Computed values

Compound  Symmetry  System  Method  Remark  Result
amorphous In-Ga-O with In:Ga = 3:1  -  In atom (bonded to 5 O; 3.47 Å from the defect) at an O vacancy (charge 0; the missing O was bonded to 4 In; nearest metals In at 1.7 Å, In at 2.3 Å, In at 2.6 Å, In at 2.7 Å and Ga at 2.9 Å)  LAK on r2SCAN geometries  such values missed their lab check, which had only other elements; a learned potential made the glass; it may ionize in a larger cell  ¹¹⁵In quadrupole coupling C_Q (eQV_zz/h) -157 MHz
a-Si₂N₂O slab carrying 1.7 NH₂, 3.4 OH and 3.4 NH per nm² of surface  -  etch step (*N)(*O)2SiF + HF(g) → (*N)(*O)SiF2 + *OH (HF breaking the Si-O back bond, with a neighbouring group of the surface as the proton's relay), at the Si initially bonded to F (1.59 Å), O (1.62 Å), O (1.62 Å) and N (1.70 Å), breaking its 1.62 Å bond, 1.18 nm² cell  rev-vdW-DF2//r2SCAN+rVV10  r2SCAN+rVV10 missed its lab check on barriers; its edge-sharing tetrahedra may be unusually reactive; one patch of a glass that a learned potential made; one site of one small amorphous model; the saddle may be that of another motion; the surface is metastable, as it has a lower form  activation energy from the adsorbed state 1.77 eV; E_TS (relative to separated reactants) 0.99 eV; reverse activation barrier 1.33 eV
monoclinic ZrO₂  No. 14  Ga-on-Zr substitution (GaZr), μ_tot(q = +1) = 2 μB, μ_tot(q = 0) = 1 μB, q = 0 in a metastable atomic configuration  DD-r2SCAN  the same atoms are lower as another defect; such values missed their lab check  classical (Franck-Condon) emission energy for radiative electron capture at charge +1 3.47 eV
(0001) face of bare rhenium  -  ordered monolayer of the phosphonic acid C8H19O3P (R-PO(OH)2 → RPO3H* + ½ H2, R = octyl), surface density 4.36 molecules per nm², 2 in each cell  rev-vdW-DF2  this kind of calculation missed its lab check; such changes were mostly too negative  work function change upon coating -2.59 eV
a bilayer of α-In2Se3-type Al2Se3 (fourfold side down) in AbBcA AbBcA stacking  -  sites lettered from the bottom, anions in capitals  rev-vdW-DF2  not checked against measurements; rough, as the gap is nearly or fully closed  electrostatic potential difference (vacuum above minus vacuum below) -3296.5 mV
Al3Zr  I4/mmm  free-standing 1.27 nm thick (110) film, D023 structure, 9 atomic layers, both faces Al-terminated, 300 K, current along [1-10]  RPBE on rescaled r2SCAN geometries  not checked against measurements  conductance per unit width in the ballistic limit 4.12 G₀/nm; ballistic conductance normalised to cross-sectional area 0.248 ×10¹⁵ S/m²; area-normalized ballistic conductance relative to bulk 0.588; σ/σ_bulk in the constant relaxation time approximation with τ = τ_bulk 0.334
gas-phase protolysis Mo((CH3)3CN)2Cl2 + N2H4 → Mo((CH3)3CN)2(NH2NH)Cl + HCl  -  -  transition-state theory with Eckart tunneling on ωB97M-V//ωB97X-D3(BJ)  this method missed its lab check on rates  log₁₀ of the rate coefficient in cm³ molecule⁻¹ s⁻¹ at 100 °C in the high-pressure limit -17.7; log₁₀ of the rate coefficient in cm³ molecule⁻¹ s⁻¹ at 200 °C in the high-pressure limit -17.0; log₁₀ of the rate coefficient in cm³ molecule⁻¹ s⁻¹ at 300 °C in the high-pressure limit -16.6; log₁₀ of the rate coefficient in cm³ molecule⁻¹ s⁻¹ at 400 °C in the high-pressure limit -16.3
C  Fd-3m  Ge on C's site next to O on C's site, charge -1, spin 1/2, about C1 symmetry, nucleus: Ge with 1 O at 1.71 Å and 4 C at 1.81 to 2.24 Å, part of the defect, 2.57 Å from the atom with the most spin  HSE  -  ⁷³Ge quadrupolar coupling constant -38.8 MHz; EFG asymmetry parameter η 0.83; net spin within the atom's Voronoi cell 0.004 electrons; local s-channel spin population (PAW-sphere projection) -0.002 electrons; p-projected spin magnetization within the atom's PAW sphere -0.004 electrons; integrated d spin density inside the atomic PAW sphere 0.003 electrons
V_O + S near the interface of a-HfO₂ on a-In₂O₃  -  depth in a-In₂O₃ = 6.5 Å, relative to interface 1  HISS  one site in one model; the same calculation in HSE06 missed its lab check  thermodynamic charge-state transition energy (+2/0) measured from the valence band top of amorphous In₂O₃ 1.96 eV
Si(111)-2×2 with adatoms plus rest atoms, clean  -  C atom (bonded to H and 2 C) of intact adsorbed acetylacetone (enol), surface coverage 0.65 nm⁻²  r2SCAN ΔSCF on r2SCAN+rVV10 geometries  the real surface's full reconstruction is left out; at best metastable, as a reacted form is lower  E_B(C 1s) (adsorbate-free surface E_vac = 0, calibrated to one experimental line) 288.92 eV
pristine (10-10)-oriented slab of wurtzite-phase ZnO  -  C atom (in C6H14N; bonded to H, N and 2 C; one of 2 alike) of the adsorbed product of the step SiH3* → SiH2* + H* (earlier: SiH3(NiPr2) dissociates at its bond to NiPr2), surface coverage 0.75 nm⁻²  r2SCAN ΔSCF on r2SCAN+rVV10 geometries  not checked against measurements; the product may have lower forms  core-level C 1s binding-energy shift (relative to C bonded to H, N and 2 C in gaseous SiH3(NiPr2)) -1.32 eV; initial-state part of the C 1s shift (relative to C bonded to H, N and 2 C in gaseous SiH3(NiPr2)) -0.04 eV; final-state (screening) part of the C 1s shift (relative to C bonded to H, N and 2 C in gaseous SiH3(NiPr2)) -1.28 eV
orthorhombic Ta₃N₅  No. 63  Ce-on-Ta substitution (CeTa), substitutional on Wyckoff letter c (multiplicity 4), nitrogen coordination number 6, mean neighbour distance 2.08 Å  r²SCAN  -  number of unpaired electrons in the +3 charge state 0.0; number of unpaired electrons in the +2 charge state 1; number of unpaired electrons in the +1 charge state 0.0; number of unpaired electrons in the -1 charge state 0.0
α-cristobalite SiO₂(101) surface with 4.9 single silanol groups per nm²  -  band of the bend of OH bonded to Si (mixed with the Si-O stretch of OH bonded to Si; motion of the slab's own bonds; 2 modes per cell) at the reacting site before the step O-H* + Mo(NtBu)2(NMe2)2 → O-Mo(NtBu)2(NMe2)* + HNMe2, 1.6 nm² surface cell  rev-vdW-DF2  such values missed their lab check in r2SCAN+rVV10  harmonic vibrational frequency (intensity-weighted average) 976 1/cm
activated complex through which Ga(C₂H₅)₃ and SiCl(CH₃)₃ exchange ligands in the gas phase to form Ga(C₂H₅)₂Cl and Si(CH₂CH₃)(CH₃)₃  -  along the singlet reaction coordinate  ωB97X-D3(BJ)  -  abs(ν_imag) 156 1/cm; d(H–Si) of the additional bond between the reactants 2.10 angstrom; H-Si MBO (additional reactant–reactant bond) 0.13; sum of Hirshfeld atomic charges Σq over the fragment from reactant 1 -0.05 e
rhombohedral Bi₂Se₃  -  Mg-on-Bi substitution (MgBi)  HSE  this method missed its lab check  upper limit of the stable charge-state range 0.00 e; lowest value of q among the stable charge states -1 e
[Pd(C₂H₃O₂)(OH)(H₂O)₂](aq)  -  square planar, singlet, ligand bound by 1 carboxyl O; ligand, in any protonation state: acetate  B3LYP-D4/C-PCM with no outer waters  -  O–H bond length of the H with the most positive partial charge 0.973 angstrom; ZPVE 300.3 kJ mol⁻¹; Pd coordination number 4
V_O + N near the interface of a-ZrO₂ on a-SiO₂  -  depth in a-ZrO₂ = 0.3 Å, relative to interface 1  r²SCAN  one site in one model; the glass itself may hold the carrier; the same calculation in HSE06 missed its lab check  thermodynamic charge-state transition energy (+1/-1) measured from the valence band top of amorphous ZrO₂ 0.92 eV
amorphous phase of In-Ga-Zn-O with 1:3:2 cation stoichiometry  -  10 non-hydroxyl O atoms (those within 4 Å of the defect) at interstitial H (charge -1; as a hydroxyl; nearest metals Ga at 2.4 Å, Ga at 2.7 Å, Ga at 2.7 Å, In at 2.7 Å and In at 2.8 Å)  r²SCAN  not checked against measurements; a learned potential made the glass; metals trap two of the electrons, and in HSE06 such forms are almost never as stable as charge +1; without the cell's charged background, about 0.2 eV higher per unit of positive charge  mean initial-state O 1s core-level shift (CLS) in binding energy vs. the same atoms without the defect -0.12 eV
the aqueous oxidation of the Si-Ge bond of SiH2(OH)-GeH3 (a cluster model of SiGe) by H2SO5  -  3 further explicit waters, etchant at 1 mol/L, its parts already together, multistep oxidation  ωB97M-V/SMD//B3LYP-D4  this method missed its lab check; a lower path may exist; ωB97M-V's barriers for Ge and SiGe are far above those from measured etch rates  gas-phase electronic component of the free-energy barrier at 25 °C 33.9 kJ mol⁻¹; ΔΔG‡_solv (continuum model, 25 °C) -2.7 kJ mol⁻¹; zero-point vibrational energy (ZPVE) contribution to the Gibbs energy of activation at 25 °C 6.9 kJ mol⁻¹; thermal enthalpy contribution to the Gibbs free energy of activation at 25 °C -0.9 kJ mol⁻¹; −TΔS‡ at 25 °C 54.0 kJ mol⁻¹
extra O atom at an interstitial site near the amorphous Al₂O₃/amorphous InGa₃Zn₂O₈ interface  -  located 0.8 Å inside the amorphous InGa₃Zn₂O₈ layer from interface 1, coordinated by 1 O + 1 Zn at charge +1 and by 1 Al + 1 Ga + 1 Zn at charge -2  HSE  one site in one model; this method missed its lab check  isotropic 17O hyperfine parameter at the most spin-polarized atom in charge state +1 -47.7 MHz
amorphous In-Zn oxide (In:Zn = 1:5)  -  O atom (bonded to 4 Zn at 1.97 to 2.03 Å), defect-free, quenched sample 3  LAK on r2SCAN geometries  such values missed their lab check; a learned potential made the glass  ¹⁷O quadrupole coupling constant (C_Q) -2.19 MHz
hexagonal TaN  No. 187  freestanding 1.3-nm-thick (0001)-oriented thin film, 9-atomic-layer slab, Ta termination on both surfaces, ordered H overlayer adsorbed on the upper one at a coverage of 6.7 atoms/nm², 300 K, current ∥ [1-100]  r²SCAN  not checked against measurements; a slightly lower magnetic state may exist; for the clean film: magnetic here, unlike the bulk, perhaps spuriously; for the clean film: functionals differ widely on its moments; for the clean film: not relaxed again in its lowest spin state; for the clean film: another spin state competes  fraction of the adsorbate-free film's ballistic conductance along the same lattice direction 0.778
bare Ge(100) in the p(2×2) buckled-dimer reconstruction  -  surface Ge atom (bonded to 3 Ge, and to Co of the adsorbate; 0.5 Å below the adsorbate-free surface's top heavy atom) beside intact adsorbed dicobalt hexacarbonyl tert-butylacetylene, surface coverage 0.78 nm⁻²  HSE06 ΔSCF on r2SCAN+rVV10 geometries  its lab check passed, but had no case like this; partly dissociated, with a bond stretched by over 18%; a 3p hole stands in for the 3d one  E_B(Ge 3d5/2) (adsorbate-free surface E_vac = 0, calibrated to one experimental line) 33.86 eV; XPS chemical shift of Ge 3d5/2 from the substrate component 0.04 eV
H2O2 adsorbed on bare Pd(111)  -  coverage 0.95 per nm², intact  vdW-DF2  the same calculation in r2SCAN+rVV10 missed its lab check; at best metastable, as a reacted form is lower in r2SCAN+rVV10  energy of adsorption, negative when adsorption is favorable -0.38 eV